First-principles data

LaPtGe<sub>2</sub> in P2<sub>1</sub>/m, #11, neutral germanium vacancy (4-fold site), 32-atom cell by HSEsol => D(E) averaged from about 0.4 eV below to about 0.4 eV above E<sub>F</sub> 0.348 states/eV per atom
Pt<sub>3</sub>Cu<sub>5</sub> in Cmmm, #65 by HSE06 hybrid DFT => D(E) averaged from about 0.4 eV below to about 0.4 eV above E<sub>F</sub> 0.358 states/eV per atom
Ca<sub>2</sub>Cu<sub>3</sub>Ge in P6<sub>3</sub>/mmc, #194, neutral calcium vacancy, 36-atom cell by DFT-LDA => D(E) averaged from about 0.4 eV below to about 0.4 eV above E<sub>F</sub> 0.378 states/eV per atom
MgNiAu<sub>6</sub> in P4/mmm, #123, calcium replacing magnesium, 1 in 4 by mBEEF => D(E) averaged from about 0.4 eV below to about 0.4 eV above E<sub>F</sub> 0.474 states/eV per atom
Mn<sub>2</sub>Fe<sub>4</sub>CoPd<sub>5</sub> in Pmm2, #25 by HSE06 hybrid DFT (remark: not the ground state) => D(E) averaged from about 0.4 eV below to about 0.4 eV above E<sub>F</sub> 0.346 states/eV per atom, spin polarization around the Fermi energy -43.78 %, largest local magnetic moment (spin contribution) 4.283 μB
Sc4Ge3 in I-43d, Sn substituting for Ge, 8.33% Sn by SCAN+rVV10 => D(E) averaged from about 0.4 eV below to about 0.4 eV above E<sub>F</sub> 0.485 states/eV per atom
TaCuAl<sub>6</sub> in P4/mmm, #123, neutral antisite aluminum on the tantalum sublattice, 32-atom cell by r²SCAN-L => D(E) averaged from about 0.4 eV below to about 0.4 eV above E<sub>F</sub> 0.447 states/eV per atom
BaSr<sub>2</sub>Ag<sub>3</sub>O<sub>6</sub> in C2/m, #12 by vdW-DF => D(E) averaged from about 0.4 eV below to about 0.4 eV above E<sub>F</sub> 0.255 states/eV per atom, enthalpy of mixing ΔH<sub>mix</sub> from the P4/mmm end members SrAgO<sub>2</sub> and BaAgO<sub>2</sub> 6.731 meV/atom
Sc<sub>6</sub>GeS<sub>5</sub> in C2/m, #12 by r²SCAN+SOC => D(E) averaged from about 0.4 eV below to about 0.4 eV above E<sub>F</sub> 0.442 states/eV per atom
TiMo<sub>3</sub>S<sub>2</sub>Te<sub>6</sub> in P3m1, #156 by DFT-LDA => D(E) averaged from about 0.4 eV below to about 0.4 eV above E<sub>F</sub> 0.317 states/eV per atom
NbO in Pm-3m, Co substituting for Nb, 1 in 12 by PBEsol+U => D(E) averaged from about 0.4 eV below to about 0.4 eV above E<sub>F</sub> 0.416 states/eV per atom, spin polarization around the Fermi energy 3.35 %, total spin moment per cell 2 μB, largest local magnetic moment (spin contribution) 2.010 μB
GdAgCu<sub>4</sub> in F-43m, #216, lithium replacing copper, 1 in 16 by optPBE-vdW => D(E) averaged from about 0.4 eV below to about 0.4 eV above E<sub>F</sub> 0.515 states/eV per atom, spin polarization around the Fermi energy -16.99 %, total spin moment per cell 28.72 μB, largest local magnetic moment (spin contribution) 6.806 μB